compound; space group; case; theory; workfunction [eV]
Pd5GaAs(100) slab; P4/mmm; terminated by half a layer of Pd2Ga, with Pd3As beneath; r²SCAN; 4.57
eta-Ti3NiAl2O(110) slab; -; Ti2NiAl2O-terminated, with Al beneath; r²SCAN; 3.97
CaAuSn(101) slab; Imm2; Ca-terminated, with 2 Au beneath; r²SCAN; 2.58
MgIn(100) slab; P4/mmm; Mg-terminated, with In beneath; r²SCAN; 3.57
HoHg3(10-11) slab; P63/mmc; terminated by 2 Hg, with HoHg beneath; r²SCAN; 4.07
InTaSe2(10-11) slab; P-6m2; terminated by half a layer of Se, with In beneath; r²SCAN; 4.69
LaRh2ZnSi(101) slab; P4/nmm; terminated by half a layer of La, with RhZn beneath; r²SCAN; 3.09
HoAu3Al7(01-12) slab; R-3c; terminated by half a layer of Al, with Au, Al and Ho beneath; r²SCAN; 4.40
Zr2Fe3Ge(10-10) slab; P63/mmc; terminated by half a layer of Ge, with 2 Fe beneath; r²SCAN; 4.48
NbCoRuZn(111) slab; F-43m; Zn-terminated, with Ru beneath; r²SCAN; 4.52
SrIrGe3(100) slab; I4mm; SrIrGe3-terminated, with SrIrGe3 beneath; r²SCAN; 3.90
NiPt3(001) slab; P4/mmm; Pt-terminated, with Pt and Ni beneath; r²SCAN; 5.78
NaV3(PO4)3(101) slab; Ima2; O-terminated, with V and 5 O beneath; r²SCAN; 5.63
Hf6N5(10-1) slab; C2/m; Hf6N5-terminated, with Hf6N5 beneath; r²SCAN; 2.70
PrPd2Si2(101) slab; I4/mmm; Pr-terminated, with Pd beneath; r²SCAN; 2.17
Lu2Ni3B6(221) slab; Cmmm; terminated by 2 B, with B beneath; r²SCAN; 4.31
Zr3Zn(100) slab; Pm-3n; Zr-terminated, with Zr2Zn beneath; r²SCAN; 3.23
ζ′-Au5Sn(11-20) slab; -; terminated by 3 Au, with Au2Sn beneath; r²SCAN; 5.04
Mg3RuPd2Sn3; P-62m; (11-21) surface, ending in Ru over Sn; r²SCAN; 4.30
Sc3NiSi3(010) slab; C2/m; Sc3NiSi3-terminated, with Sc3NiSi3 beneath; r²SCAN; 4.01
Hf4C3O(010) slab; Cmmm; Hf2CO-terminated, with Hf2C2 beneath; r²SCAN; 2.30
BaPd4B(001) slab; Pnma; Pd-terminated, with Ba beneath; r²SCAN; 2.90
ZrTiSi2Se2(001) slab; P4mm; Se-terminated, with Zr beneath; r²SCAN; 4.88
Cu2SiSe3; Cc; (001) surface, ending in half a plane of Se over 2 Cu; r²SCAN; 5.85
Nb3MoO8(100) slab; Cm; O-terminated, with Nb beneath; r²SCAN; 3.83
TiMnFeGe(100) slab; F-43m; TiGe-terminated, with MnFe beneath; r²SCAN; 3.52
Co8Pd(100) slab; I4/mmm; Co2Pd-terminated, with Co beneath; r²SCAN; 4.55
Pu3Co(010) slab; Cmcm; Pu-terminated, with 2 Pu beneath; r²SCAN; 2.91
ZrGe2(001) slab; Cmcm; ZrGe2-terminated, with ZrGe2 beneath; r²SCAN; 4.25
Y4Ni3Al; Pmm2; (010) surface, ending in Y2Ni2 over Y2NiAl; r²SCAN; 3.17
Y3SbTe2(010) slab; Immm; Y3SbTe2-terminated, with Y3SbTe2 beneath; r2SCAN+rVV10; 3.13
CaPtSi3(001) slab; I4mm; terminated by half a layer of Ca, with Si beneath; r²SCAN; 3.26